PBEsol predicts that ZnS (P63mc) (+3% biaxial strain in the (0001) plane, other dimensions held) has a total (electronic + ionic) dielectric constant of 10. Experiment gives unstrained ZnS (cubic, F-43m) a static permittivity of 8 (298 K).
PBEsol gives HgMg3Se3Te (P3m1) a θD from elastic constants of 185.5 K.
PET-OMAD-S (machine-learned potential) gives PbGe8C (R3m) a formation energy per atom of 0.4 eV atom⁻¹.
PBEsol gives TiRuCu (I4mm) a lowest zone-center optical phonon frequency (negative if imaginary) of 159.6 cm^-1.
r2SCAN predicts that NiPd5Ag2 (P2/m) (on the lattice of Pd5PtAg2) has a mean nearest-neighbour distance of 2.717 Å and an average distance from the Ni site to its 12 nearest neighbors of 2.740 Å.
r2SCAN predicts that CsRbSn2O3 (R-3m) (-2.4% biaxial strain in the (10-10) plane, other dimensions held) has a strain energy of 6.015 meV per atom and a mean in-plane stress (negative in compression) of -1.695 GPa.
LAK gives Be2Ti (P6/mmm) an atomic volume of 12 Å^3/atom.
r2SCAN gives CsSrBiBr6 (P312) (+1.6% biaxial strain in the (11-20) plane) (remark: without LO-TO splitting) a highest-frequency Γ mode without LO–TO splitting of 159 cm^-1.
r2SCAN gives CoNi2In3 (P4/mmm) an atomic volume of 15 Å^3/atom.
LDA predicts that Ti4RuCu (P4/mmm) has a formation energy per atom of -0.3 eV atom⁻¹.
r²SCAN+rVV10 predicts that Ba2Zr2AsP (Imma) has a DOS near EF (about ±0.4 eV) of 0.745 states/eV per atom.
PBEsol gives PdPtAs4 (P21/c) a formation energy per atom of -0.5 eV atom⁻¹.